Q: What does the study of adsorption in HSE06 (starting from r2SCAN+rVV10's structures) give for the (111) facet of cubic Rb₂S (remark: at this coverage)?
A: The adsorption energy of H by HSE06 is 1.00 eV.

Task: estimate the hybrid DFT (HSE06) result for GaZnAgTe₃ in C222₁, no. 20.
Answer: calculated band gap 1.37 eV

Q: What does a search for hops corrected in HSE06 (with a learned potential, which alone relaxed some or all structures) give for orthorhombic CaZrO3 in Pnma?
A: The migration barrier for interstitial H along the easiest path, by HSE06 is 0.542 eV.

Task: estimate the r2SCAN+rVV10 result for the (110) surface of Tl2CdGeTe4 in I-42m.
Answer: surface energy 0.31 J/m²

Q: What does DFT (r2SCAN) give for Pd₃Se in Cmcm, no. 63?
A: The formation energy is -0.19 eV per atom.

Task: estimate the DFT (r2SCAN) result for Li2Ca4Si4O13 in P-1.
Answer: shear modulus 50 GPa and Young's modulus 125 GPa

Q: What does DFT (r2SCAN) give for Ti8GeSi7 in P-1?
A: The formation energy is -0.77 eV per atom.

Task: estimate the DFT (r2SCAN) result for the (101) facet of Ga₂BeS₄ in I4̄2m, no. 121.
Answer: surface energy 0.68 J/m²

Q: What does r2SCANh give for sulvanite Cu3NbTe4 in P-43m?
A: The formation energy is -0.41 eV per atom.

Task: estimate the r2SCAN+rVV10 result for Tl₂S in P3̄m1, no. 164.
Answer: exfoliation energy 18.5 meV/Å²

Task: estimate the DFT (r2SCAN) result for NbTi₂O₆ in P4₂/mnm, no. 136.
Answer: volume 10.9 Å³ per atom

Q: What does DFT (r2SCAN) give for the (0001) facet of AlIr₃Pr₂ in R3̄m, no. 166?
A: The work function is 2.71 eV.

Q: What does r2SCAN+rVV10 give for Al₂La₄O in I4/mmm, no. 139?
A: The volume is 28.5 Å³ per atom.

Q: What does RPBE give for the (101̄0) facet of Zn₂Ca in P6₃/mmc, no. 194 (remark: relaxed again to a volume 9% larger than its try's)?
A: The adsorption energy of OH by RPBE is -1.92 eV, the adsorption energy of Cl by RPBE is -2.60 eV and the adsorption energy of Cl less that of OH by RPBE is -0.687 eV.

Q: What does DFT (r2SCAN) give for YPd2In2 in P21/m?
A: The bulk modulus is 97 GPa.

Q: What does DFT (r2SCAN) give for Nb₃As in P4₂/n, no. 86?
A: The elongation of the equilibrium shape is 1.19, the flatness of the equilibrium shape is 1, the share of the equilibrium shape on its main form of face is 44 %, the mean surface energy of the equilibrium shape is 1.939 J/m², the formation energy of a 5 nm particle is -0.239 eV per atom and the sphericity of the equilibrium shape is 0.94.